Calculated properties

GAM gives trigonal Mn4FeAl2O (P-3m1) a magnetization M of 2.30 μB/atom.

DFT-LDA predicts that cubic ferric fluoride (Pm-3m) (90° spiral spin structure) has a magnetization M of 0.00 μB/atom.

HSE predicts that cubic CrPt2Sn (Fm-3m) (remark: not the ground state) has a magnetization M of 1.02 μB/atom.

GGA-PBEsol gives BaCaMn8As4 (P2/m) (remark: doubtful: the cells may be in different spin or electronic states, so their differences needn't come from the stated change) a magnetization M of 0.52 μB/atom.

TM predicts that Fe3GeO4 (I-42m) (remark: not the ground state) has a magnetization M of 1.50 μB/atom.

r²SCAN gives tetragonal V4CrFe3 (P4/mmm) (remark: doubtful) a magnetization M of 0.28 μB/atom.

GGA-PBEsol predicts that MnH2 (Pbcn) (on the lattice of MgH2) has a magnetization M of 1.21 μB/atom.

GGA-PBEsol gives CsCr5Se8 (C2/m) (at 2 GPa) (remark: doubtful: the k-mesh, or the interpolation on it, may be too coarse) a magnetization M of 1.07 μB/atom.

DFT-LDA predicts that tetragonal MnFeCoPt (I-4m2) (in the MnFeCoNi lattice) has a magnetization M of 0.35 μB/atom.

DFT-LDA predicts that MnPtPdNi5 (P4/mmm) has a magnetization M of 0.58 μB/atom.

SCAN+rVV10 gives MnTe5F (P-1) a magnetization M of 0.58 μB/atom.

r²SCAN predicts that monoclinic NiOF3 (C2/m) (uniaxial strain ε = -0.8% along [010]) has a magnetization M of 0.40 μB/atom.

vdW-DF2 predicts that rhombohedral Cu2VCl6 (R3) has a magnetization M of 0.11 μB/atom.

r²SCAN predicts that orthorhombic Fe2Rh3Pt2Ni (Pmm2) (in the Fe2Co3Pt2Ni lattice) has a magnetization M of 1.29 μB/atom.

r²SCAN predicts that orthorhombic FePbGe (Ima2) (in the FeSnPb lattice) has a magnetization M of 0.86 μB/atom.

GGA-PBEsol gives monoclinic Fe3Ag5CoNi (Pm) a magnetization M of 1.07 μB/atom.

GGA-PBEsol gives orthorhombic Mn2CuAu3 (Cmmm) a magnetization M of 0.00 μB/atom.

r²SCAN predicts that tetragonal Hf3FeIr2 (P4/mmm) (biaxially strained by -2.4% in the (001) plane) (remark: doubtful) has a magnetization M of 0.27 μB/atom.

DFT-LDA gives VTi3S4Te4 (P3m1) (on the lattice of VSn3S4Te4) a magnetization M of 0.10 μB/atom.

r²SCAN+rVV10 gives BaCoC2O6 (R-3m) (spins alternating (0001) planes) a magnetization M of 0.00 μB/atom.

DFT-LDA gives tetragonal RhCo4 (I4/m) a magnetization M of 1.47 μB/atom.

rMS-RPBEl predicts that hexagonal Eu2NiCuAs2 (P-6m2) has a magnetization M of 2.24 μB/atom.

r²SCAN gives CoNi2 (C2/m) (-1% uniaxial strain along [010]) a magnetization M of 1.07 μB/atom.

SOGGA predicts that orthorhombic Fe5Co2Ni (Cmm2) (uniaxial strain ε = -2% along [100]) has a magnetization M of 2.01 μB/atom.